* ordered CdSe0.5S0.5 (P-4m2), uniaxially strained by +1% along [100]: Stillinger-Weber (force field) volume 26.4 Å³ per atom
* Li2AuSb (F-43m): r2SCAN lattice constant a 6.544 Å, density 7.882 g/cm³, mean distance to the nearest neighbour 2.834 Å, shortest distance from Au to its first shell of neighbours 2.834 Å, longest distance from Au to its first shell of neighbours 2.834 Å [measured: a = 6.441 Å (ordered Zintl phase)]
* ZrN (zirconium(III) nitride) (P6_3/mmc): AM05 (remark: doubtful) mean Fermi velocity 4.762 10⁵ m/s
* Ta2S5 (Cmmm): LDA volume 23.0 Å³ per atom